With r²SCAN, we obtain for tetragonal Be1 Ca1 O4 Si1 in I-4 an electronic contribution to the dielectric constant from r2SCAN of 2.74.

With r2SCAN+rVV10, we obtain for SrAg2SiS4 in I-42m a formation energy from the elements of -1.02 eV atom⁻¹.

Calculations on La2RhI2 in R-3m with r2SCAN+rVV10 yield a theoretical density of 6.12 g/cc, a cohesive energy (E_coh) of 4.72 eV atom⁻¹ and a total DOS at the Fermi energy of 0.61 per eV per atom.

Calculations on tetragonal Er2 Ir1 Rh1 in P4/mmm with r²SCAN yield a mean atomic volume of 19.1 Å³ per atom.

Calculations on rhombohedral Hf1 Li2 O6 Te1 in R3 with r²SCAN yield a mean atomic volume of 10.6 Å³ per atom.

Calculations on orthorhombic Cd1 Mn1 O3 in Pnma with GGA-PBE yield a largest atomic magnetic moment of 2.35 μB, a J_s of 0.00 T and a magnetic energy difference ΔE = E_other − E_FM (lowest-energy other order) of -34 meV per magnetic atom.

Calculations on trigonal In1 Mn2 Na1 S4 in P-3m1 (element: Mn) with r2SCAN+U+V (U and V by linear response) yield a maximum atomic moment m_max within r²SCAN+U+V of 4.37 μB.

In experiments on LiCN (Pnma), the formation enthalpy is -121 kJ/mol, or -0.418 eV/atom. With GGA-PBE, we obtain for orthorhombic lithium cyanide in Pnma a formation energy from the elements of -0.26 eV atom⁻¹.

With GGA-PBE, we obtain for rhombohedral C4 Nb5 S1 in R3m a formation energy from the elements of -0.64 eV atom⁻¹.

With r²SCAN, we obtain for tetragonal C4 Ta1 Ti3 in I4/mmm a net spin moment of 0.00 μB per atom.

Calculations on monoclinic dipotassium dicarbonate in P2₁ with HSE06 yield a calculated min. direct gap of 7.06 eV.

Calculations on Sn3As4 in P-43m with r2SCAN+rVV10 yield a theoretical density of 5.65 g/cc, an energy relative to the most stable decomposition products of 14 meV/atom and a cohesive energy (E_coh) of 3.30 eV atom⁻¹.

Calculations on Rb2MnVF6 in P-6m2 with r2SCAN+U yield a mean atomic volume of 15.8 Å³ per atom.

With r²SCAN, we obtain for cubic cesium bromodichloride in Pa-3 a theoretical density of 3.02 g/cc, an energy relative to the most stable decomposition products of 11 meV/atom and a cohesive energy (E_coh) of 2.41 eV atom⁻¹.

With HSE06, on the structure from r2SCAN, we obtain for tetragonal B2 Be1 S4 in I-4 a high-frequency dielectric constant (HSE06) of 5.83.

Calculations on VFe2B2 in Pmmn with GGA-PBE yield a mean atomic volume of 9.3 Å³ per atom.

With r²SCAN, we obtain for Na4AgHgF8 in Cmmm a net spin moment of 0.00 μB per atom.

With r2SCAN, harmonic, we obtain for CdB2O4 in Aea2 a lowest optical phonon frequency ω_opt(Γ) in r2SCAN (< 0 if imaginary) of 54 1/cm, a highest optical phonon frequency at the Gamma point calculated with r2SCAN without LO/TO splitting of 1578 1/cm, a min. cell-doubling phonon freq. (r2SCAN, imaginary as negative) of -30 1/cm, a largest-magnitude imaginary frequency in the r2SCAN phonon spectrum (shown as negative, 0 if none) of -30 1/cm and a highest r2SCAN phonon frequency of 1578 1/cm.

With r2SCAN with spin-orbit coupling, we obtain for rhombohedral Pb1 Sr1 Te2 in R-3m a spin splitting at the top of the valence band with the r2SCAN meta-GGA of 0.000 meV, a Rashba parameter at the VBM (r2SCAN) of 0.00 eV Å, a CB-edge spin splitting Δ_c from r2SCAN of 0.000 meV, a Rashba parameter at the conduction band minimum (r2SCAN) of 0.00 eV Å and a ΔE_valley (VBM, r2SCAN) of 0.000 meV.

With GGA-PBE, we obtain for tetragonal thallium hexafluoroaluminate in I4/m a calculated min. direct gap of 4.10 eV.

Calculations on orthorhombic Ac1 Mo1 O3 in Pnma with r2SCAN+U yield a calculated electronic band gap of 3.30 eV.

Calculations on orthorhombic Bi2 K2 Ni1 in Cmcm with GGA-PBE yield a formation energy from the elements of -0.23 eV atom⁻¹.

With r2SCAN+U, we obtain for La4Fe3O12 in C2 a formation energy from the elements of -2.56 eV atom⁻¹.

With G₀W₀@r2SCAN, before the exciton, we obtain for KHSO4 in P212121 a calculated G₀W₀ quasiparticle gap (excitonic effects neglected) of 9.75 eV.